Calculated properties

formula	space group	system	method	remark	result
short-circuited thin-film capacitor of (001)-oriented P4mm PbTiO3 contacted by the RuO2 planes of two SrRuO3(001) electrodes	-	17 cation planes thick, ending in PbO, cubic perovskite SrRuO3 strained to fit the film, abrupt single-domain model, with Ca in place of all the outermost cations at its top interface, polarized toward the top interface, planes counted from the interface that the polarization points away from	r²SCAN+rVV10	not checked against measurements	mean cation Bader charge in cation plane 13 1.44 e; mean cation Bader charge in cation plane 14 2.31 e; mean cation Bader charge in cation plane 15 1.43 e; mean cation Bader charge in cation plane 16 2.29 e; mean cation Bader charge in cation plane 17 1.62 e
the aqueous cleavage of the Zr-O bond of ZrF3-OZr(OH)3 (a cluster model of ZrO2) by H2O2 (keeping its O-O bond)	-	3 further explicit waters, etchant at 1 mol/L, a path on which the metal first binds the new group	ωB97M-V/SMD//B3LYP-D4	this method missed its lab check; includes the metal's uptake of water; the metal may hold too few waters; forms with a further bridge, which can be much lower, were left out	Gibbs energy of the fourth transition state relative to the separated reactants (Zr-O breaks, 25 °C) -69.4 kJ/mol
gas-phase protolysis Ti(N(CH3)2)2Cl2 + HI → Ti(N(CH3)2)2ClI + HCl	-	-	r²SCAN-D4//ωB97X-D3(BJ)	the same calculation in ωB97M-V missed its lab check on activation energies	activation enthalpy at 298 K (from separated reactants, singlet path) 26.3 kJ/mol
O_i near the SiO2/Si0.5Ge0.5(001) interface, Si0.5Ge0.5 strained to Si	-	0.3 Å into the amorphous SiO2 from interface 1, bonded to 2 Si at charge 0, bonded to 2 Si at charge -2	HSE06 hybrid DFT	one site in one model; a metastable level; its rebonding leaves an atom further out short of a bond; this method missed its lab check	mass-weighted displacement ΔQ between the charge states (-1/-2) 3.1 amu^½ Å
Ni2Si (nickel silicide)	#62	vacancy-mediated migration of copper, on Ni's site, paired with a vacancy of Ni, axes b < a < c, rich limits set by the pure elements or spontaneous vacancies, ignoring other compounds	PBEsol on r²SCAN geometries	the same calculation in r2SCAN missed its lab check; diffusion in real samples may be far faster	activation energy of diffusion with equilibrium vacancies (Ni-rich) 2.44 eV; activation energy of diffusion with equilibrium vacancies (Si-rich) 1.50 eV
addition channel of the gas-phase WOF4 + HBr reaction leading to W(OH)BrF4	-	-	PBE0-D3(BJ)//ωB97X-D3(BJ)	not checked against measurements	activation enthalpy at 298 K (from separated reactants, singlet path) 71.4 kJ/mol
Sn-doped monoclinic HfO2 (P21/c) with 6.25% of cation sites substituted	-	clamped to the polar phase's (001) plane at 0% biaxial strain, in its own lowest orientation, one quasi-random Hf30Sn2O64 cell	DFT-LDA	not checked against measurements	mean static permittivity (at fixed strain) 17.3; static permittivity normal to the film (at fixed strain, with its long axis along the film's normal and its twofold axis in the film's plane) 14.5; mean optical permittivity 5.01; lowest principal static permittivity (at fixed strain) 14.2; middle principal static permittivity (at fixed strain) 18.4; highest principal static permittivity (at fixed strain) 19.4
amorphous oxide of In and Zn in the atomic ratio 1:3	-	In atom (bonded to 5 O; 3.85 Å from the defect) at an O vacancy holding one H (charge -1; as H on metal; the missing O was bonded to 3 In and 1 Zn; nearest metals In at 1.6 Å, In at 2.0 Å, Zn at 2.3 Å, In at 2.7 Å and In at 3.6 Å)	r2SCAN meta-GGA	such values missed their lab check, which had only other elements; a learned potential made the glass; it may ionize in a larger cell; metals trap two of the electrons, and in HSE06 such forms are almost never as stable as charge +1	quadrupole coupling C_Q of ¹¹⁵In 224 MHz; field-gradient asymmetry η 0.85
clean AlN(10-10) surface	-	ordered monolayer of the carboxylic acid C5H10O2 (R-COOH → RCOO* + H*, R = butyl, H* on a surface anion), 3.24 molecules per nm², 1 per cell	rev-vdW-DF2	-	number of gauche bonds in the tails 0 per cell; mean number of bonds to the surface 2 per molecule; mean bond length from the molecule's O to the surface's Al 1.89 Å
Al3V intermetallic	#139	pair made of the oxygen interstitial and a vacant aluminum site (O_i–Va_Al), vacancy on the 2b Al site, D022 structure	RPBE	not checked against measurements; it's magnetic in only some functionals	formation energy relative to that of O's most stable site (extreme Al-rich limit, where a native defect costs no energy) 2.96 eV; formation energy relative to that of O's most stable site (extreme V-rich limit, where a native defect costs no energy) 0.62 eV; formation energy relative to that of O's most stable site (chemical potentials midway between their two extremes) 1.56 eV
RuCp2 adsorbed on Al-terminated RuAl(100) precovered with 16.1 H per nm²	-	1.61 nm² cell	RPBE//rev-vdW-DF2	the same calculation in rev-vdW-DF2 missed its lab check on clean surfaces	adsorption energy (negative if bound) -0.56 eV
surface AlH(CH3)2 splitting into AlH(CH3) and CH3, all adsorbed, on Al/Sc-terminated Al3Sc(111) precovered with 5.2 I per nm²	-	1.16 nm² cell	rev-vdW-DF2	this method missed its lab check on clean surfaces' barriers; an adsorbed state may be short-lived; only an estimate, as no saddle converged	activation barrier from the adsorbed reactant 0.84 eV
clausthalite (PbSe)	-	nitrogen interstitial (N_i)	r²SCAN+rVV10 with HSE06 band edges	a lower state may be missing; this method missed its lab check	highest stable charge 0.00 e; lowest stable charge -1 e
gaseous VPhCl3	-	name: trichloro(phenyl)vanadium	binary-encounter-Bethe (BEB) theory on G0W0 levels//ωB97X-D3(BJ)	not checked against measurements	electron-impact ionization rate coefficient (Maxwellian electrons, kT = 2 eV) 6.7e-16 m³/s; electron-impact ionization rate coefficient (Maxwellian electrons, kT = 3 eV) 5.7e-15 m³/s; electron-impact ionization rate coefficient (Maxwellian electrons, kT = 5 eV) 3.8e-14 m³/s; electron-impact ionization rate coefficient (Maxwellian electrons, kT = 10 eV) 1.9e-13 m³/s
hafnon (HfSiO4)	-	hafnium-site iron (Fe_Hf), net spin 6 μB at charge 0 and 5 μB at charge -1	HISS + one-dimensional multiphonon theory with HSE06 coupling	the spin is unsure; from an extrapolated curve; near or past the s-wave limit, so it only shows fast capture; such values missed their lab check badly, and real capture can be far faster	direct multiphonon capture cross-section at 300 K (hole capture at charge -1) 6.5e-14 cm²
perfect body-centred cubic Mo	-	pulled normal to (431) at 0 K with the lateral lattice held and no shear, in its smallest cell, which allows no slip, tension positive	DFT (PBEsol)	-	normal stress (at 18% strain) 41.2 GPa; normal stress (at 21% strain) 43.3 GPa; normal stress (at 24% strain) 44.7 GPa; normal stress (at 27% strain) 45.5 GPa; normal stress (at 30% strain) 45.7 GPa; normal stress (at 30.75% strain) 45.8 GPa
the aqueous cleavage of the Si-N bond of Si(NHSiH3)(OH)2-NHSiH3 (a cluster model of silicon nitride) by HO2⁻ (keeping its O-O bond)	-	3 further explicit waters, etchant at 1 mol/L, associative path	ωB97M-V/SMD//B3LYP-D4	this method missed its lab check; ωB97M-V's Si-N barriers are far below those from measured etch rates	gas-phase electronic part of the Gibbs energy barrier at 25 °C 46.5 kJ/mol; continuum solvation part of the Gibbs energy barrier at 25 °C 9.0 kJ/mol; zero-point part of the Gibbs energy barrier at 25 °C -3.6 kJ/mol; thermal enthalpy part of the Gibbs energy barrier at 25 °C -6.3 kJ/mol; entropic (-TΔS) part of the Gibbs energy barrier at 25 °C 14.9 kJ/mol
unterminated diamond(100) (2×1) with symmetric surface dimers	-	etch step CHF3(g) → CF2 (near the surface, with no covalent bond to it) + F (on 1 C) + H (on 1 C) (CHF3 breaking its C-F bond), 1.01 nm² cell	r²SCAN+rVV10	not checked against measurements; other bonds change too; r2SCAN+rVV10's magnetism here may be an artefact	activation barrier (from the adsorbed state) 1.71 eV; transition-state energy (relative to the separated reactants) 1.43 eV; reverse barrier 2.14 eV; overall barrier (largest rise from any state to a later one) 1.71 eV
diffusion of the interstitial N in bulk IrAl	-	-	DFT (PBEsol)	the same calculation in r2SCAN missed its lab check	migration barrier 0.49 eV
hydrogen–oxygen-vacancy complex in the vicinity of the Si(001)–SiO2 interface	-	0.3 Å into the Si from interface 1	r2SCAN meta-GGA	one site in one model; one charge is only metastable; its depth differs with its charge; the same calculation in HSE06 missed its lab check	transition level above valence band of Si (0/-1) 0.80 eV
surface dissociation step SiClI* + * → SiI* + Cl* on Co/Si-terminated CoSi2(110)	-	-	RPBE//rev-vdW-DF2	the barrier may be too low, as DFT didn't follow the whole path	activation barrier from the adsorbed reactant 0.49 eV
bare Al(111) substrate	-	ordered monolayer of the phosphonic acid C11H23O3P (R-PO(OH)2 → RPO3H* + ½ H2, R = undec-10-enyl), 3.63 molecules per nm², 1 per cell	rev-vdW-DF2	not checked against measurements; a thicker slab binds a little more weakly	reaction energy per molecule (from the uncoated surface and the gas, negative if favourable) -3.33 eV; reaction energy per area (from the uncoated surface and the gas, negative if favourable) -12.1 eV/nm²
OsAl	Pm-3m	free-standing 0.59 nm diameter [100] nanowire, 6 atoms per repeat, as Al3Os3	PBEsol on rescaled r²SCAN geometries	this method missed its lab check on elements' work functions	work function 4.30 eV
ZrC (zirconium carbide)	#225	vacancy-mediated migration of tin, on C's site, paired with a vacancy of C	PBEsol on r²SCAN geometries	not checked against measurements; activation energies built on it missed their lab check	migration barrier (in all three dimensions) 3.07 eV; top of the highest hop in which the guest moves (above the lowest guest-vacancy pair) 2.46 eV